DFT results

In3Mg6Zn (P2_1/m) was studied in DFT (r2SCAN), where its minimum Mg–Zn interatomic distance equals 2.88 Å and its minimum Mg–In interatomic distance equals 2.99 Å.
Within DFT (r2SCAN), La5Pt2Sn (I4/mcm) is found to have a minimum La–Pt interatomic distance of 3.06 Å and a minimum La–Sn interatomic distance of 3.49 Å.
Within DFT (r2SCAN), As2HfK2O8 (P-3) is found to have a minimum As–O interatomic distance of 1.66 Å, a minimum Hf–O interatomic distance of 2.07 Å and a minimum K–O interatomic distance of 2.60 Å.
Within r²SCAN+U, Y2TiVO6 (P21/c) is found to have a minimum Ti–O interatomic distance of 1.96 Å, a minimum V–O interatomic distance of 2.10 Å and a minimum Y–O interatomic distance of 2.23 Å.
Within r²SCAN+rVV10, C14H15BrO4S (P-1) is found to have a minimum C–H interatomic distance of 1.08 Å, a minimum C–O interatomic distance of 1.21 Å, a C–C nearest-neighbor distance of 1.36 Å, a minimum O–S interatomic distance of 1.50 Å and a minimum C–Br interatomic distance of 1.91 Å.
Within DFT (r2SCAN), CdEuPb (P6_3mc) is found to have a minimum Cd–Pb interatomic distance of 2.99 Å and a minimum Eu–Cd interatomic distance of 3.31 Å.
B6Ba7O18Pd (R-3) was studied in DFT (r2SCAN), where its minimum B–O interatomic distance equals 1.36 Å, its minimum Pd–O interatomic distance equals 2.05 Å and its minimum Ba–O interatomic distance equals 2.64 Å.
Within DFT (r2SCAN), FeRu5Sc2Si2 (P4/mbm) is found to have a minimum Ru–Si interatomic distance of 2.33 Å, a minimum Fe–Ru interatomic distance of 2.60 Å and a minimum Sc–Si interatomic distance of 2.71 Å.